First-principles data

According to r2SCAN+rVV10 with HSE06 band edges, an O atom occupying a Br lattice site in monoclinic Hg2As3Br in C2/c, monoclinic has an emission FWHM at room temperature for hole capture in charge state -1 of 0.28 eV. At the r2SCAN with HSE06 band edges level, a Cl atom occupying a S lattice site in tetragonal SrS3 in P-421m, tetragonal (at (0.18, 0.68, 0.47) on a 4e lattice site) shows an emission bandwidth at room temperature for electron capture by a center of charge 0 of 0.42 eV. At the r2SCAN with HSE06 band edges level, a Si antisite on the P site in chalcopyrite-type BeSiP2 shows an emission bandwidth at room temperature for electron capture by a center of charge 0 of 0.31 eV. According to r2SCAN with HSE06 band edges, a Ti antisite on the Zn site in LiNbO3-type ZnTiO3 (remark: further charges may be stable) has an emission FWHM at room temperature for hole capture in charge state +1 of 0.52 eV. At the r2SCAN with HSE06 band edges level, a missing H atom in rhombohedral K2LiAlH6 in R-3m, rhombohedral (18h site at (0.14, 0.86, 0.46)) shows an emission FWHM at room temperature for hole capture in charge state 0 of 0.79 eV. At the r2SCAN with HSE06 band edges level, Ta on Ti's site in BaTi2O5 in Pnma (site 4c at 0.27 0.25 0.9) (remark: further charges may be stable) shows an emission FWHM at room temperature for hole capture in charge state 0 of 0.55 eV. At the HSE06 level, a Ru atom occupying a W lattice site in 2H-WSe2 shows an emission bandwidth at room temperature for electron capture by a center of charge +1 of 0.23 eV. According to r2SCAN with HSE06 band edges, a Li atom occupying a Cd lattice site in Suzuki phase Na6CdCl8 has an emission bandwidth at room temperature for electron capture by a center of charge 0 of 0.73 eV. According to r2SCAN with HSE06 band edges, a vanadium atom occupying a Nb lattice site in monoclinic Sr2NbN3 in C2/c, monoclinic (remark: further charges may be stable) has an emission FWHM at room temperature for hole capture in charge state -1 of 0.43 eV. At the r2SCAN with HSE06 band edges level, a Ce atom occupying a Ba lattice site in B8 BaO (remark: further charges may be stable) shows an emission FWHM at room temperature for hole capture in charge state +1 of 0.58 eV. At the HSE06 level, interstitial H in rhombohedral BaTiO3 (remark: further charges may be stable) shows an emission FWHM at room temperature for hole capture in charge state 0 of 0.61 eV. According to r2SCAN+rVV10 with HSE06 band edges, N on Te's site in ZnIn2Te3Se in P1 (site 1a at 0.39 0.36 0.73) (remark: further charges may be stable) has an emission bandwidth at room temperature for electron capture by a center of charge 0 of 0.28 eV. According to r2SCAN with HSE06 band edges, P on In's site in In3GaP4 in P-43m has an emission FWHM at room temperature for hole capture in charge state +1 of 0.36 eV. According to r2SCAN with HSE06 band edges, a Ta atom occupying a Ga lattice site in beta-Ga2O3 in C2/m, monoclinic (4i position, fractional coordinates 0.34, 0, 0.19) (remark: further charges may be stable) has an emission FWHM at room temperature for hole capture in charge state +1 of 0.67 eV. At the r2SCAN with HSE06 band edges level, a Zr atom occupying a Ho lattice site in monoclinic Ho2Si4CN6 in P21/c, monoclinic (at (0.16, 0.09, 0.42) on a 4e lattice site) (remark: further charges may be stable) shows an emission FWHM at room temperature for hole capture in charge state 0 of 0.56 eV. At the r2SCAN+rVV10 with HSE06 band edges level, a N atom occupying a S lattice site in orthorhombic Ba5Se4S in Immm, orthorhombic shows an emission FWHM at room temperature for hole capture in charge state -1 of 0.43 eV. According to r2SCAN with HSE06 band edges, a Sn antisite on the Ba site in rhombohedral Ba6SnNb4O18 in R-3m, rhombohedral (6c lattice site at (0, 0, 0.09) in reduced coordinates) (remark: further charges may be stable) has an emission bandwidth at room temperature for electron capture by a center of charge +2 of 0.74 eV. At the r2SCAN+rVV10 with HSE06 band edges level, F on Se's site in AsSe2 in C2 (site 4c at 0.17 0.79 0.85) (remark: further charges may be stable) shows an emission FWHM at room temperature for hole capture in charge state -1 of 0.35 eV. According to r2SCAN with HSE06 band edges, a F atom occupying an O lattice site in monoclinic Mg2HfO4 in C2/m, monoclinic (4i position, fractional coordinates 0.16, 0, 0.32) (remark: further charges may be stable) has an emission FWHM at room temperature for hole capture in charge state 0 of 0.71 eV. At the r2SCAN with HSE06 band edges level, F on S's site in MgZnSeS in R3m (remark: further charges may be stable) shows an emission FWHM at room temperature for hole capture in charge state -1 of 0.55 eV. At the r2SCAN with HSE06 band edges level, a Mg atom occupying a Ga lattice site in monoclinic SrGa2O4 in P21/c, monoclinic (at (0.3, 0.59, 0.89) on a 4e lattice site) (remark: further charges may be stable) shows an emission bandwidth at room temperature for electron capture by a center of charge 0 of 0.78 eV. At the r2SCAN with HSE06 band edges level, a missing B atom in wurtzite BN shows an emission bandwidth at room temperature for electron capture by a center of charge -2 of 0.63 eV. At the r2SCAN with HSE06 band edges level, a Cl atom occupying an O lattice site in monoclinic LiTa3O8 in C2/c, monoclinic (site (0.15, 0.05, 0.06), multiplicity 8, Wyckoff letter f) shows an emission FWHM at room temperature for hole capture in charge state 0 of 0.60 eV. At the r2SCAN with HSE06 band edges level, a Li atom occupying a Mg lattice site in pyrope (Mg3Al2Si3O12) (remark: further charges may be stable) shows an emission bandwidth at room temperature for electron capture by a center of charge 0 of 0.91 eV.